| formula | theory | remark | result |
|---|---|---|---|
| a single Ti adatom on Au(111) under 3% of biaxial tension | transition-state theory on r²SCAN+rVV10 | not checked against measurements; the adatom is metastable, as it's lower once it enters or rearranges the surface; functionals disagree on its spin; the prefactor is assumed, and may be tenfold off; only a scale, as the barrier is under 3 kT | per-path rate constant for adatom exchange with a surface atom at 100 °C 2.9e+11 s⁻¹; per-path rate constant for adatom exchange with a surface atom at 250 °C 6.2e+11 s⁻¹; per-path rate constant for adatom exchange with a surface atom at 400 °C 9.5e+11 s⁻¹ |
| single W adatom on Al(111) with Ta in a quarter of its top layer | transition-state theory on r²SCAN+rVV10 | not checked against measurements; the adatom is metastable, as it's lower once it enters or rearranges the surface; the added element's arrangement is assumed; the prefactor is assumed, and may be tenfold off | per-path rate constant for adatom exchange with a surface atom at 25 °C 7.5e-06 s⁻¹; per-path rate constant for adatom exchange with a surface atom at 100 °C 0.026 s⁻¹; per-path rate constant for adatom exchange with a surface atom at 250 °C 280 s⁻¹; per-path rate constant for adatom exchange with a surface atom at 400 °C 47000 s⁻¹ |
| single Cu adatom on Mo(110) with Au in a quarter of its top layer | transition-state theory on RPBE | not checked against measurements; the added element's arrangement is assumed; the prefactor is assumed, and may be tenfold off | per-path rate constant for adatom exchange with a surface atom at 25 °C 310000 s⁻¹; per-path rate constant for adatom exchange with a surface atom at 100 °C 1.1e+07 s⁻¹; per-path rate constant for adatom exchange with a surface atom at 250 °C 7.5e+08 s⁻¹; per-path rate constant for adatom exchange with a surface atom at 400 °C 8.2e+09 s⁻¹ |
| single W adatom on Ta(110) with Zn in a quarter of its top layer | transition-state theory on RPBE with r²SCAN+rVV10's prefactor | not checked against measurements; the added element's arrangement is assumed; the prefactor is assumed, and may be tenfold off | per-path rate constant for adatom exchange with a surface atom at 25 °C 0.026 s⁻¹; per-path rate constant for adatom exchange with a surface atom at 100 °C 18 s⁻¹; per-path rate constant for adatom exchange with a surface atom at 250 °C 31000 s⁻¹; per-path rate constant for adatom exchange with a surface atom at 400 °C 1.9e+06 s⁻¹ |
| single W adatom on Cu(100) with Pd in a quarter of its top layer | transition-state theory on RPBE with r²SCAN+rVV10's prefactor | not checked against measurements; functionals disagree on its spin; the added element's arrangement is assumed; the prefactor is assumed, and may be tenfold off | per-path rate constant for adatom exchange with a surface atom at 25 °C 2e+06 s⁻¹; per-path rate constant for adatom exchange with a surface atom at 100 °C 3.5e+07 s⁻¹; per-path rate constant for adatom exchange with a surface atom at 250 °C 9.2e+08 s⁻¹; per-path rate constant for adatom exchange with a surface atom at 400 °C 5.6e+09 s⁻¹ |
| Mg adatom on Fe(100) | transition-state theory on RPBE | the same calculation in r2SCAN+rVV10 missed its lab check on barriers; the prefactor is assumed, and may be tenfold off | per-path rate constant for adatom exchange with a surface atom at 25 °C 80 s⁻¹; per-path rate constant for adatom exchange with a surface atom at 100 °C 11000 s⁻¹; per-path rate constant for adatom exchange with a surface atom at 250 °C 3e+06 s⁻¹; per-path rate constant for adatom exchange with a surface atom at 400 °C 6.7e+07 s⁻¹ |
| a single Bi adatom on Ag(100) | transition-state theory on r²SCAN+rVV10 | this method missed its lab check on barriers; the prefactor is assumed, and may be tenfold off | per-path rate constant for adatom exchange with a surface atom at 25 °C 0.26 s⁻¹; per-path rate constant for adatom exchange with a surface atom at 100 °C 96 s⁻¹; per-path rate constant for adatom exchange with a surface atom at 250 °C 82000 s⁻¹; per-path rate constant for adatom exchange with a surface atom at 400 °C 3.5e+06 s⁻¹ |
| a single Co adatom on Ru(0001) with Sb in a quarter of its top layer | transition-state theory on PBEsol | not checked against measurements; the added element's arrangement is assumed; the prefactor is assumed, and may be tenfold off | per-path rate constant for adatom exchange with a surface atom at 25 °C 0.0013 s⁻¹; per-path rate constant for adatom exchange with a surface atom at 100 °C 1.6 s⁻¹; per-path rate constant for adatom exchange with a surface atom at 250 °C 5000 s⁻¹; per-path rate constant for adatom exchange with a surface atom at 400 °C 440000 s⁻¹ |
| Ru adatom on Ir(100) | transition-state theory on RPBE with r²SCAN+rVV10's prefactor | the same calculation in r2SCAN+rVV10 missed its lab check on barriers; the prefactor is assumed, and may be tenfold off | per-path rate constant for adatom exchange with a surface atom at 25 °C 0.51 s⁻¹; per-path rate constant for adatom exchange with a surface atom at 100 °C 190 s⁻¹; per-path rate constant for adatom exchange with a surface atom at 250 °C 160000 s⁻¹; per-path rate constant for adatom exchange with a surface atom at 400 °C 6.6e+06 s⁻¹ |
| Si adatom on Rh(100) | transition-state theory on PBEsol with r²SCAN+rVV10's prefactor | the same calculation in r2SCAN+rVV10 missed its lab check on barriers; the prefactor is assumed, and may be tenfold off | per-path rate constant for adatom exchange with a surface atom at 25 °C 2.5e-06 s⁻¹; per-path rate constant for adatom exchange with a surface atom at 100 °C 0.013 s⁻¹; per-path rate constant for adatom exchange with a surface atom at 250 °C 230 s⁻¹; per-path rate constant for adatom exchange with a surface atom at 400 °C 52000 s⁻¹ |
| Mo adatom on Zr(0001) | transition-state theory on r²SCAN+rVV10 with PBEsol's prefactor | this method missed its lab check on barriers; functionals disagree on its spin; the slab's magnetism may be an artefact; the prefactor is assumed, and may be tenfold off | per-path rate constant for adatom exchange with a surface atom at 25 °C 16000 s⁻¹; per-path rate constant for adatom exchange with a surface atom at 100 °C 690000 s⁻¹; per-path rate constant for adatom exchange with a surface atom at 250 °C 5.1e+07 s⁻¹; per-path rate constant for adatom exchange with a surface atom at 400 °C 5.4e+08 s⁻¹ |
| W adatom on Hf(0001) | transition-state theory on RPBE with PBEsol's prefactor | the same calculation in r2SCAN+rVV10 missed its lab check on barriers; the program warned about an electronic state; functionals disagree on its spin; the slab's magnetism may be an artefact; the prefactor is assumed, and may be tenfold off | per-path rate constant for adatom exchange with a surface atom at 25 °C 7.5e-07 s⁻¹; per-path rate constant for adatom exchange with a surface atom at 100 °C 0.0037 s⁻¹; per-path rate constant for adatom exchange with a surface atom at 250 °C 61 s⁻¹; per-path rate constant for adatom exchange with a surface atom at 400 °C 13000 s⁻¹ |
| lone W atom adsorbed on Pt(111) with both in-plane lattice constants expanded by 1.5% | transition-state theory on r²SCAN+rVV10 with PBEsol's prefactor | not checked against measurements; the slab's magnetism may be an artefact; the prefactor is assumed, and may be tenfold off | per-path rate constant for adatom exchange with a surface atom at 25 °C 3.7 s⁻¹; per-path rate constant for adatom exchange with a surface atom at 100 °C 980 s⁻¹; per-path rate constant for adatom exchange with a surface atom at 250 °C 560000 s⁻¹; per-path rate constant for adatom exchange with a surface atom at 400 °C 1.9e+07 s⁻¹ |